First-principles data

According to PET-OMat-S (machine-learned potential), Al2InTlBr8 (P-1, #2) (remark: doubtful: it includes the strain energy of another functional's geometry) has a ΔHf of -1.1 eV/atom.
At the PBE+D3(BJ) level, ordered In0.2Ga0.4Al0.4N (Cm, #8) (remark: doubtful: it includes the strain energy of another functional's geometry) shows a ΔHf of -0.8 eV/atom.
According to DFT (PBEsol), ScInN2 (P4/mmm) has a ΔHf of -0.9 eV/atom.
At the LAK level, GaIn2As3 (I-4m2, #119) (remark: doubtful: it includes the strain energy of another functional's geometry) shows a ΔHf of -0.4 eV/atom.
According to SevenNet-l3i5 (machine-learned potential), ZrVS8 (P422) has a ΔHf of -0.6 eV/atom.
According to WC, Cd3HgSe4 (P-43m) has a ΔHf of -0.5 eV/atom.
At the DFT-LDA level, PdSe2 (Pa-3) shows a ΔHf of -0.3 eV/atom.
According to SCAN, ordered In0.75Ga0.25P (P-43m, #215) has a ΔHf of -0.3 eV/atom.